Computed values

Crystal	Space group	Method	CIELAB lightness L*	a*	CIELAB b*	CIE 1976 a,b chroma
Au1 Bi1 Pd1	I4mm, No. 107	r2SCAN	80	-2	-3	4